Calculations on NiHfF7 (P21) (start: r²SCAN) with spin-polarised G₀W₀@r²SCAN (with r²SCAN+U's spin-orbit coupling added) yield an Eg (r²SCAN+G₀W₀+SOC) of 2.13 eV, a CBM spin splitting (G0W0+SOC, r²SCAN starting point) of 4.89 eV and a position of the lowest empty d state relative to the CBM from r²SCAN-based G₀W₀ with spin-orbit coupling of 0.00 eV.

With spin-polarised G₀W₀@r²SCAN (with PBEsol+U's spin-orbit coupling added), we obtain for rhombohedral RhFe3Zn2O8 (R-3m) (start: r²SCAN) an Eg (r²SCAN+G₀W₀+SOC) of 2.04 eV, a CBM spin splitting (G0W0+SOC, r²SCAN starting point) of 0.00 eV and a position of the lowest empty d state relative to the CBM from r²SCAN-based G₀W₀ with spin-orbit coupling of 0.00 eV.

With spin-polarised G₀W₀@r²SCAN (with r²SCAN+U's spin-orbit coupling added), we obtain for tetragonal NiMgO2 (P4/mmm) (start: r²SCAN) an Eg (r²SCAN+G₀W₀+SOC) of 4.10 eV, a CBM spin splitting (G0W0+SOC, r²SCAN starting point) of 0.00 eV and a position of the lowest empty d state relative to the CBM from r²SCAN-based G₀W₀ with spin-orbit coupling of 0.00 eV.

Calculations on VF4 (P21/c) (start: r²SCAN) with spin-polarised G₀W₀@r²SCAN (with r²SCAN+U's spin-orbit coupling added) yield an Eg (r²SCAN+G₀W₀+SOC) of 3.96 eV, a CBM spin splitting (G0W0+SOC, r²SCAN starting point) of 0.00 eV and a position of the lowest empty d state relative to the CBM from r²SCAN-based G₀W₀ with spin-orbit coupling of 0.00 eV.